Compound; Symmetry; Method; Shear modulus [GPa]; Young's modulus [GPa]
Pr₆ZnN₄; Cmcm, no. 63; r²SCAN; 49; 123
Pt2Mo-type VNi₂; -; r²SCAN; 95; 251